Compound  Symmetry  Functional  Volume [Å³ per atom]
trigonal barium protactinium molybdenum oxide BaPaMoO6  P-31c  r2SCAN  16.9
monoclinic Ca2MgNi2 intermetallic  C2/c  r2SCAN  21.1
tetragonal HfTi3Cu2 intermetallic  P4mm  r2SCAN  16.0
Li2AgLaBr6  R3  r2SCAN+rVV10  27.3
CaPaCl6  R-3  r2SCAN+rVV10  28.7
monoclinic cesium sodium neptunium sulfide Cs3Na2NpS6  C2/m  r2SCAN+rVV10  28.8
hexagonal La5AgPb3 intermetallic  P6_3/mcm  r2SCAN  32.6
orthorhombic potassium silver fluoride KAg3F6  Cmmm  r2SCAN  16.6
Co6NiPt  C2/m  r2SCAN  11.4
tetragonal vanadium cobalt antimonide V4Co5Sb5  I-4  r2SCAN  16.7
hexagonal La4SrSi3O13  P6_3  r2SCAN  14.1
monoclinic Hg7P4Br6  P2_1/c  r2SCAN+rVV10  26.1
tetragonal ScNi4Zn8 intermetallic  I4/mmm  r2SCAN  13.3
hexagonal Mg15Bi intermetallic  P-6m2  r2SCAN  23.0
orthorhombic zirconium titanium oxide ZrTi2O  Cmmm  r2SCAN  14.8
monoclinic thallium cadmium vanadium bromide TlCdVBr6  C2  r2SCAN+U+rVV10  31.9
tetragonal Co2PdGa3 intermetallic  P4/mmm  r2SCAN  12.6
cubic indium oxide In3O4  Fd-3m  r2SCAN  14.2
monoclinic manganese tin telluride MnSnTe4  P2/m  r2SCAN+rVV10  29.5
monoclinic Fr2GeS3  C2/m  r2SCAN+rVV10  34.9
orthorhombic gadolinium neptunium selenide GdNpSe4  Imm2  r2SCAN+rVV10  24.9
L21 AlTiCo2  -  r2SCAN  12.3
tetragonal LaRhPtGa2 intermetallic  P4/nmm  r2SCAN  19.1
monoclinic VAgGa intermetallic  P2_1/m  r2SCAN  15.5
rhombohedral Y3FeNi8 intermetallic  R-3m  r2SCAN  14.4
monoclinic YSc2Zr intermetallic  C2/m  r2SCAN  26.6
hexagonal CaInGa4 intermetallic  P6/mmm  r2SCAN  20.6
triclinic Li4MnFe3B4O12  P1  r2SCAN+U  9.8
rhombohedral sodium barium palladium oxide NaBa3PdO6  R-3c  r2SCAN  15.9
triclinic Ga2ZnSe2S2  P1  r2SCAN  22.6
monoclinic MgIn2Bi2 intermetallic  Cm  r2SCAN+rVV10  30.3
tetragonal yttrium tungsten ruthenium boride Y2WRu5B2  P4/mbm  r2SCAN  14.2